Computed values

1. 2D heterostructure MoS2/BiBrTe: r2SCAN+rVV10 with HSE06 band edges ΔE_c (MoS2 relative to BiBrTe) 0.374 eV
2. CuPd(110) on SiO2(0001) (quartz structure): r2SCAN+rVV10 (remark: this method failed a lab check: a work of adhesion's change between two substrates) interface separation energy 0.390 J/m², adhesion energy W_ad (capped at twice the metal's surface energy) 0.386 J/m², Young contact angle θ_Y 143 °
3. Y3Zr2N4 (space group P-3m1, No. 164): r2SCAN+rVV10 highest magnetic moment on any atom 0.12 μB, magnetization 0.00 T, abs(P(E_F)) 0.00 %
4. BaS3 (barium trisulfide) (space group P-421m, No. 113): r2SCAN magnetization M 0.00 μB per atom
5. MoSSe on PtSeTe: HSE06 with r2SCAN's spin-orbit shift calculated E_g(PtSeTe) 1.13 eV, calculated E_g(MoSSe) 1.94 eV
6. Ag(100) [Fm-3m] on Ca4Al6O13(100) [I-43m]: r2SCAN+rVV10 (remark: this method failed a lab check: work of separation) work of separation per unit area 0.592 J/m²
7. Ni(001) on CaCO3(10−14) (calcite structure): r2SCAN+rVV10 (remark: this method failed a lab check: a work of adhesion's change between two substrates) interface separation energy 0.890 J/m², adhesion energy W_ad (capped at twice the metal's surface energy) 0.888 J/m², Young contact angle θ_Y 134 °
8. NdPt2(110) [Fd-3m] on ZnSe(110) [F-43m]: r2SCAN+rVV10 (remark: this method failed a lab check: work of separation) work of separation per unit area 1.57 J/m²
9. β-(In0.125Ga0.875)2O3/β-Al0.25In0.25Ga1.5O3 on β-Al0.25In0.25Ga1.5O3(−201): a dielectric-dependent hybrid + spin-orbit coupling ΔE_c (β-Al0.25In0.25Ga1.5O3 relative to β-(In0.125Ga0.875)2O3) 0.148 eV, calculated E_g(β-(In0.125Ga0.875)2O3) 4.80 eV, calculated E_g(β-Al0.25In0.25Ga1.5O3) 4.95 eV
10. 1L-GeS in contact with Au(111): r2SCAN+rVV10 ideal work of separation (unrelaxed) 0.829 J/m², out-of-plane spacing between the 2D layer and the electrode 2.63 Å, contact work function 5.31 eV, ΔE_vac on adding the sheet -0.704 eV
11. YSi2(10-10) [P6/mmm] on Mg3P2(110) [Ia-3], fit 2: r2SCAN+rVV10 shortest film–substrate distance 2.31 Å, interfacial dipole energy 1.14 eV
12. P63/mmc MoTe2(0001) on P-3m1 CaO2H2(0001): r2SCAN+rVV10 work of separation per unit area 0.278 J/m², shortest film–substrate distance 3.08 Å, interfacial dipole energy 0.510 eV
13. Fm-3m Li2S(111) on P21/c BaO2H2(001): r2SCAN+rVV10 with HSE06 band edges ΔE_v (Li2S relative to BaO2H2) 1.59 eV, ΔE_c (Li2S relative to BaO2H2) -0.561 eV
14. I4/mcm TlInSe2(211) on I-42d CuGaSe2(101): r2SCAN+rVV10 work of separation per unit area 0.645 J/m², shortest film–substrate distance 2.47 Å, interfacial dipole energy -0.610 eV
15. Pm-3m RuAl(110) on P-3m1 SrMg2As2(10-11): r2SCAN+rVV10 shortest film–substrate distance 2.56 Å, interfacial dipole energy 2.13 eV
16. Os3Sr/a-ZrO2: r2SCAN (remark: a learned potential made the glass) vacuum work function of the separated metal slab 2.63 eV, work of separation W_sep without relaxation 2.40 J/m²
17. UFeAs2 (space group P4/nmm, No. 129): r2SCAN cell volume per atom 18.8 Å³ per atom
18. BaTiO3(010) [Amm2] on RbAu(110) [Pm-3m]: r2SCAN+rVV10 work of separation per unit area 0.954 J/m², shortest film–substrate distance 2.77 Å, interfacial dipole energy 1.07 eV
19. In0.0625Ga0.9375As0.6875Sb0.3125/AlAsSb (Sb content 25%) on AlAs0.9375P0.0625(110): HSE06 + spin-orbit coupling ΔE_c (AlAs0.75Sb0.25 relative to In0.0625Ga0.9375As0.6875Sb0.3125) -0.137 eV, ΔE_v (In0.0625Ga0.9375As0.6875Sb0.3125 relative to AlAs0.75Sb0.25) 0.572 eV, calculated E_g(In0.0625Ga0.9375As0.6875Sb0.3125) 0.834 eV, calculated E_g(AlAs0.75Sb0.25) 1.27 eV
20. Pt(111)/LaAlO3(10−14): r2SCAN+rVV10 with HSE06 band edges n-type SBH 2.44 eV
21. K2HgO2(001) [I4/mmm] deposited on SiGe(110) [F-43m]: r2SCAN+rVV10 with HSE06 band edges ΔE_v (K2HgO2 relative to SiGe) -0.715 eV, ΔE_c (K2HgO2 relative to SiGe) 1.56 eV
22. Zn3Al2Te6 (space group R3, No. 146): r2SCAN ρ 5.04 g/cm³, ΔE vs. competing phases 18 meV per atom, cohesive energy 2.85 eV atom⁻¹
23. Sr2Ge(001) [Pnma] on SnWO4(010) [Pnna]: r2SCAN+rVV10 work of separation per unit area 1.35 J/m², shortest film–substrate distance 2.41 Å, interfacial dipole energy -1.27 eV
24. HfB2(0001) [P6/mmm] on HoAuSn(110) [F-43m]: r2SCAN+rVV10 (remark: this method failed a lab check: work of separation) work of separation per unit area 3.31 J/m²